r2SCAN gives CoMnYSi2 (I-4m2) an electric field gradient (EFG) V_zz at cobalt nuclei of 1.49 ×10²¹ V/m², an EFG asymmetry parameter η at the Co site of 0.00, an unsigned quadrupole coupling constant (QCC) of Co of 15.2 MHz, a frequency of the uppermost Co NQR line of 3.25 MHz, an electric field gradient (EFG) V_zz at silicon nuclei of 1.92 ×10²¹ V/m² and an EFG asymmetry parameter η at the Si site of 0.80. r2SCAN gives Al2CuMg3Gd3 (P-62m) an electric field gradient (EFG) V_zz at aluminum nuclei of -1.86 ×10²¹ V/m², an EFG asymmetry parameter η at the Al site of 0.12, an unsigned quadrupole coupling constant (QCC) of Al of 6.60 MHz and a frequency of the uppermost Al NQR line of 1.97 MHz. r2SCAN gives YZrGa (I4/mmm) an electric field gradient (EFG) V_zz at gallium nuclei of -3.02 ×10²¹ V/m², an EFG asymmetry parameter η at the Ga site of 0.00, an unsigned quadrupole coupling constant (QCC) of Ga of 12.5 MHz and a frequency of the uppermost Ga NQR line of 6.25 MHz. r2SCAN+rVV10 gives SnTlLiSe2 (C2/m) an electric field gradient (EFG) V_zz at lithium nuclei of 0.052 ×10²¹ V/m², an EFG asymmetry parameter η at the Li site of 0.93, an unsigned quadrupole coupling constant (QCC) of Li of 0.050 MHz, a frequency of the uppermost Li NQR line of 0.028 MHz, an electric field gradient (EFG) V_zz at thallium nuclei of -7.70 ×10²¹ V/m² and an EFG asymmetry parameter η at the Tl site of 0.53. r2SCAN predicts that Au3Pd4Mn2 (C2/m) has an electric field gradient (EFG) V_zz at manganese nuclei of -0.73 ×10²¹ V/m², an EFG asymmetry parameter η at the Mn site of 0.74, an unsigned quadrupole coupling constant (QCC) of Mn of 5.80 MHz and a frequency of the uppermost Mn NQR line of 1.60 MHz. r2SCAN predicts that AlTi2ScC (P4/mmm) has an electric field gradient (EFG) V_zz at scandium nuclei of -8.75 ×10²¹ V/m², an EFG asymmetry parameter η at the Sc site of 0.00, an unsigned quadrupole coupling constant (QCC) of Sc of 46.5 MHz, a frequency of the uppermost Sc NQR line of 9.97 MHz, an electric field gradient (EFG) V_zz at titanium nuclei of -13.1 ×10²¹ V/m² and an EFG asymmetry parameter η at the Ti site of 0.19. r2SCAN predicts that CuRuHf4 (P4/mmm) has an electric field gradient (EFG) V_zz at ruthenium nuclei of 1.12 ×10²¹ V/m², an EFG asymmetry parameter η at the Ru site of 0.00, an unsigned quadrupole coupling constant (QCC) of Ru of 12.5 MHz, a frequency of the uppermost Ru NQR line of 3.74 MHz, an electric field gradient (EFG) V_zz at copper nuclei of -3.60 ×10²¹ V/m² and an EFG asymmetry parameter η at the Cu site of 0.00. r2SCAN gives RbCoMnSe3 (P21/m) an electric field gradient (EFG) V_zz at rubidium nuclei of -4.07 ×10²¹ V/m², an EFG asymmetry parameter η at the Rb site of 0.91, an unsigned quadrupole coupling constant (QCC) of Rb of 13.1 MHz, a frequency of the uppermost Rb NQR line of 7.42 MHz, an electric field gradient (EFG) V_zz at cobalt nuclei of 3.54 ×10²¹ V/m² and an EFG asymmetry parameter η at the Co site of 0.78.